r²SCAN gives SrRhAs₂ in #63 a theoretical density of 6.63 g cm⁻³, an E_hull (compound itself excluded from the hull) of 37 meV atom⁻¹, a cohesive energy of 4.14 eV atom⁻¹ and a density of states at the Fermi energy of 0.54 per eV per atom. r²SCAN gives KCa3Pd8 in R3m a phonon-limited resistivity at 300 K along the most conductive direction (r2SCAN, with any spin-orbit correction) of 21.07 μΩ cm. r2SCAN+DMFT at 600 K with no U on the anions gives BiNi₂InO₆ in #146 (remark: as a metal, which may be false) a ratio of DMFT to DFT optical spectral weight up to 0.5 eV of 9 %, a daylight transmittance of a 10 nm film of the metal from dynamical mean-field theory of 72 %, a DMFT-calculated solar-weighted absorptance of the optically smooth metal of 80 %, a DMFT-calculated linear absorption coefficient for 633 nm light of 10.3 per μm, a DMFT reflectance at 633 nm of 19 % and a paramagnetic band gap in the DMFT optical calculation of 0.0 eV. r2SCAN with independent particles and HSE06's gap predicts that chalcopyrite BeSnP₂ has a spread of the absorption onset energy E_onset between polarisations of 0.09 eV, an ion-clamped dielectric constant within the independent-particle approximation (IPA) of 9.50, a theoretical maximum solar cell efficiency for a film 500 nm thick of 6.3 % and an absorption coefficient at 589 nm of 0.02 per μm. r²SCAN gives the Nb₂Se (0 0 1) surface in #12 a surface energy γ of 0.68 J m⁻². r²SCAN gives Bi₂NiO₆ in #136 (remark: without scattering by electrons or spins) a BTE-calculated LTC along the a axis at 300 K using r2SCAN of 9.68 W/(m K), a lattice contribution to the thermal conductivity along b at 300 K (Boltzmann transport, r2SCAN meta-GGA) of 9.68 W/(m K), a c-axis lattice thermal conductivity at 300 K from the Boltzmann transport equation with r2SCAN of 10.01 W/(m K), an isotopically pure average lattice thermal conductivity at 300 K (r2SCAN, BTE) of 9.81 W/(m K) and a highest principal lattice thermal conductivity (LTC) at 300 K from an r2SCAN phonon BTE calculation of 10.01 W/(m K). GGA-PBEsol predicts that the BaCuSn₂ (1 5 0) surface in #63 has a surface energy γ of 0.70 J m⁻². phonons alone in r2SCAN, at 300 K gives Ba₂PdCu in #194 a r2SCAN electron mean free path at 300 K, including any spin-orbit correction of 7.1 nm and an electron-phonon resistivity ρe-ph at T = 300 K of 30.41 μΩ cm.